## chalcopyrite AgInSe2 (space group I-42d), (110) surface, 8.6 Å film
r2SCAN results
electron affinity: 4.46 eV

## GaAl2N3, (010) thin film, film thickness ~14 Å, {110}-oriented with respect to the parent cubic axes, In in place of the outermost Al
vdW-DF3-opt1 results
electron affinity: 4.11 eV

## tetragonal Li2O (lithium oxide) (space group P4_2/mnm), (1 0 1) slab, thickness t = 10.0 Å
PBEsol results
electron affinity: 1.12 eV

## (1 0 0) orthorhombic Zn2CdTe3 surface (space group Cmc2_1), thickness t = 13.1 Å
PBEsol results
electron affinity: 3.63 eV

## (1 1 0) tetragonal Mg5ZnO6 surface (space group P-4m2), thickness t = 7.9 Å
LDA results
electron affinity: 3.19 eV

## Si (space group P21/m), (010) surface, 5.8 Å film, hydrogen-capped
N12-SX results
electron affinity: 2.56 eV

## TlGeF2Br (space group P21/m), sheet, 1 layer
HSE06 results
remark: doubtful: the cell may not be fully relaxed
electron affinity: 2.54 eV

## (1 1 0) orthorhombic Rb2Co2NiS4 surface (space group Fmmm), thickness t = 7.3 Å
HSE12s results
electron affinity: 3.18 eV

## ScInS2 (space group P63/mmc), (11-20) surface, 9.2 Å film
PBEsol results
electron affinity: 3.31 eV

## (0 1 0) monoclinic Cs2Pb2STe2 surface (space group C2/m), thickness t = 7.9 Å
GAM results
electron affinity: 2.32 eV

## (1 1 0) α-lithium magnesium nitride surface (space group F-43m), thickness t = 3.5 Å
LDA results
electron affinity: 2.44 eV

## (11-20) rhombohedral InGa4AsSb4 surface (space group R3m), thickness t = 4.3 Å
r2SCAN results
electron affinity: 3.80 eV